First-principles data

With r²SCAN, we obtain for KBa$_2$Bi$_2$O$_7$ in I4mm an interband part of Im ε(ω) at a photon energy of 0.5 eV of 0.00, an interband part of Im ε(ω) at a photon energy of 0.75 eV of 0.00, an interband part of Im ε(ω) at a photon energy of 1 eV of 1.4, an interband part of Im ε(ω) at a photon energy of 1.25 eV of 5.2, an interband part of Im ε(ω) at a photon energy of 1.5 eV of 5.0 and an interband part of Im ε(ω) at a photon energy of 2 eV of 0.11.
Calculations on Cu$_2$ZnSi in R3m with r²SCAN yield a theoretical band gap of 0.0 eV.
Calculations on SrGeSe2 in C2/c with r2SCAN+rVV10 yield a Ge–Se nearest-neighbor distance of 2.55 Å and a Sr–Se nearest-neighbor distance of 3.07 Å.
With r²SCAN, we obtain for MgRhGa in P$\bar{6}$2m an absorption cross section per unit volume of a small sphere in water from 400 to 700 nm of 20 μm²/μm³ and an absorption cross section per unit volume of a small sphere in water from 700 to 1350 nm of 4.1 μm²/μm³.
With r²SCAN, we obtain for Nb$_4$CoSi in P4/mcc a modulus of the cobalt nuclear quadrupole coupling e²Qq/h of 20.9 MHz, a highest ν$_{NQR}$(Co) of 4.47 MHz, a V$_{zz}$ at the Si nucleus of 3.76 ×10²¹ V/m² and a η$_Q$(Si) of 0.00.
With r²SCAN, we obtain for Pr2Mn2O3Se2 in I4/mmm an effective mass of conduction electrons within the a–b plane of 0.65 mₑ and an effective mass of electrons along the crystallographic c axis of 2.3 mₑ.
Calculations on Hf$_6$GaAs$_2$ in P$\bar{6}$2m with r²SCAN yield a V$_{zz}$ at the Ga nucleus of -7.38 ×10²¹ V/m², a η$_Q$(Ga) of 0.00, a modulus of the gallium nuclear quadrupole coupling e²Qq/h of 30.5 MHz, a highest ν$_{NQR}$(Ga) of 15.2 MHz, a V$_{zz}$ at the As nucleus of 1.56 ×10²¹ V/m² and a η$_Q$(As) of 0.00.
Calculations on Pt$_3$InSb$_2$ in Cmcm with r²SCAN yield an interband part of Im ε(ω) at a photon energy of 0.5 eV of 104, an interband part of Im ε(ω) at a photon energy of 0.75 eV of 45, an interband part of Im ε(ω) at a photon energy of 1 eV of 28, an interband part of Im ε(ω) at a photon energy of 1.25 eV of 30, an interband part of Im ε(ω) at a photon energy of 1.5 eV of 24 and an interband part of Im ε(ω) at a photon energy of 2 eV of 15.
With r²SCAN, we obtain for Ca$_2$PaPuN$_4$ in P2/m a formation energy per atom of -1.6 eV per atom.
With r²SCAN, we obtain for Ba$_3$Hf$_2$TiO$_9$ in P$\bar{3}$m1 a B$_0$ of 174 GPa.
Calculations on Ni$_3$ZnSi$_2$ in P1 with r²SCAN yield a Ni 3d electron count per atom (filled states) of 9.0, a centre of gravity of the occupied Ni 3d states with respect to the Fermi energy of -2.76 eV, a Zn 3d electron count per atom (filled states) of 9.9, a centre of gravity of the occupied Zn 3d states with respect to the Fermi energy of -7.93 eV, a Si 3p electron count per atom (filled states) of 3.1 and a centre of gravity of the occupied Si 3p states with respect to the Fermi energy of -5.33 eV.
With r2SCAN+U, we obtain for Ba$_2$La$_2$Cu$_2$Fe$_2$O$_{11}$ in P4mm a theoretical band gap of 0.0 eV.
With r²SCAN, we obtain for Zr$_2$AlSi in Amm2 a DOS at E$_F$ of 0.48 per eV per atom.
Calculations on Pd$_4$Cu$_3$Si in I4/mmm with r²SCAN yield an interband part of Im ε(ω) at a photon energy of 3 eV of 9.4 and an interband part of Im ε(ω) at a photon energy of 5 eV of 5.2.
Calculations on Hf3Zr3CuSb2 in P-62m with r²SCAN yield a cell volume per atom of 21 Å³/atom.
Calculations on HfNi$_2$Zn$_3$ in P6/mmm with r²SCAN yield a modulus of the nickel nuclear quadrupole coupling e²Qq/h of 6.44 MHz, a highest ν$_{NQR}$(Ni) of 3.22 MHz, a V$_{zz}$ at the Zn nucleus of 5.61 ×10²¹ V/m², a η$_Q$(Zn) of 0.76, a modulus of the zinc nuclear quadrupole coupling e²Qq/h of 16.6 MHz and a highest ν$_{NQR}$(Zn) of 4.56 MHz.
Calculations on CaCuCrS$_3$ in P2$_1$/m with r2SCAN shifted to the HSE06 gap yield an index of refraction at 23° to the a-axis for a wavelength of 589 nm of 3.03, a refractive index at 589 nm for light polarized along b of 3.11 and a principal index of refraction at λ = 589 nm with vibration direction 38° from c of 3.37.
With r2SCAN+U, we obtain for K$_3$Sr$_2$WO$_6$ in P$\bar{1}$ a conduction-band density-of-states effective mass of 0.83 mₑ, an electron effective density of states (Nc) at 300 K of 1.9e+19 per cm³, a separation between the lowest conduction band and the next one of the same spin of 0.35 eV, an absolute energy difference between the majority- and minority-spin conduction band edges of 0.23 eV, a m$_h$ of 28 mₑ and a m*$_{DOS}$,h of 15 mₑ.
With r²SCAN, we obtain for La$_2$Ru$_5$Ga$_9$ in I4/mmm an elastic tensor component C$_{11}$ of 224 GPa, an elastic tensor component C$_{12}$ of 108 GPa, an elastic tensor component C$_{13}$ of 92.3 GPa, an elastic tensor component C$_{33}$ of 228 GPa, an elastic tensor component C$_{44}$ of 89.1 GPa and an elastic tensor component C$_{66}$ of 95.8 GPa.
Calculations on Na3Nd2DyTe6 in C2/m with r2SCAN+rVV10 yield a b-axis electron effective mass of 0.40 mₑ, an a-axis electron effective mass of 0.40 mₑ and a m$_e$* (⊥ ab) of 0.58 mₑ.
Calculations on inverse perovskite Sc$_3$AlN with r²SCAN yield an orbital-resolved DOS at E$_F$ for Sc 3d (eV⁻¹ per Sc atom) of 0.75, an orbital-resolved DOS at E$_F$ for Al 3p (eV⁻¹ per Al atom) of 0.010 and an orbital-resolved DOS at E$_F$ for N 2p (eV⁻¹ per N atom) of 0.020.
With r²SCAN, we obtain for Nb$_2$RuPd in P4/mmm a bare intraband plasma frequency ħω_p of 5.50 eV, a minimum Drude plasma frequency over polarization directions of 3.83 eV, a lowest plasmon energy of 12.08 eV, a quasi-static Q$_{LSPR}$ (−ε$_1$/ε$_2$) at 633 nm of 0.07, a percentage of solar radiation absorbed by an opaque slab of 34 % and a visible light transmittance of a 10 nm film of 13 %.
Calculations on YAgZnIn in F$\bar{4}$3m with r²SCAN yield a formation energy per atom of -0.4 eV per atom.
Calculations on Lu$_3$Os in Pnma with r²SCAN yield a G-modulus of 37.0 GPa, a Young modulus of 95.9 GPa, a Poisson coefficient of 0.30, a ρ$_{calc}$ of 12.2 g cm⁻³, a bulk modulus (K) of 78.3 GPa and a universal anisotropy index A^U of 0.29.
Calculations on La$_2$Rh$_6$SnB in R$\bar{3}$m with r²SCAN yield an average net Bader charge per La atom of 1.55 e, an average net Bader charge per Rh atom of -0.57 e, an average net Bader charge per Sn atom of 0.20 e and an average net Bader charge per B atom of 0.10 e.
With r²SCAN, we obtain for YSc2AgO in P4/mmm an interband part of Im ε(ω) at a photon energy of 0.5 eV of 36, an interband part of Im ε(ω) at a photon energy of 0.75 eV of 28, an interband part of Im ε(ω) at a photon energy of 1 eV of 22, an interband part of Im ε(ω) at a photon energy of 1.25 eV of 19, an interband part of Im ε(ω) at a photon energy of 1.5 eV of 18 and an interband part of Im ε(ω) at a photon energy of 2 eV of 15.
With r²SCAN, we obtain for NiRh$_2$Zn in I$\bar{4}$m2 an average atomic basin volume of nickel from Bader analysis of 11.0 Å^3, an average atomic basin volume of rhodium from Bader analysis of 14.9 Å^3 and an average atomic basin volume of zinc from Bader analysis of 10.3 Å^3.
Calculations on BaHgSbH in P3m1 with r2SCAN+rVV10 yield an average net Bader charge per Ba atom of 1.38 e, an average net Bader charge per Hg atom of -0.27 e, an average net Bader charge per Sb atom of -0.65 e and an average net Bader charge per H atom of -0.46 e.
Calculations on Cs$_3$RbAg$_2$F$_9$ in P$\bar{3}$m1 with HSE06 yield a theoretical minimum direct band gap of 1.08 eV.
Calculations on Cs3K2OsO6 in C2/m with r²SCAN yield an average atomic basin volume of cesium from Bader analysis of 31.4 Å^3, an average atomic basin volume of potassium from Bader analysis of 19.3 Å^3, an average atomic basin volume of osmium from Bader analysis of 9.8 Å^3 and an average atomic basin volume of oxygen from Bader analysis of 15.2 Å^3.
With r²SCAN, we obtain for MgCuAu3 in C2/c a plasma frequency of 7.34 eV, an RMS Fermi velocity of 11.0 ×10⁵ m/s, a ρ·λ of 10.4 ×10⁻¹⁶ Ω m², a plasma frequency along the direction where it is lowest of 6.86 eV, a max. plasma freq. of 7.84 eV and a figure of merit ρλ along the optimal transport axis of 9.24 ×10⁻¹⁶ Ω m².
With r2SCAN+rVV10, we obtain for Ba(SH)I in P63mc an electron effective mass m* of 0.76 mₑ.